First-principles data

Sc4Pt2AgGa [R-3m, rhombohedral]
functional: r²SCAN
remark: metallic, and in good metals electrons carry most of the heat
B/G: 2.77
longitudinal sound velocity: 4.56 km s⁻¹
shear sound velocity: 2.25 km s⁻¹
mean sound speed: 2.53 km s⁻¹
Debye temperature θD: 285 K
κ_min: 0.72 W/mK

Sr2MgCrN4 [Pmmn]
functional: r²SCAN
formation energy relative to the convex hull: 49 meV/atom
cohesive energy Ec: 4.46 eV/atom
ρ: 4.25 g/cm3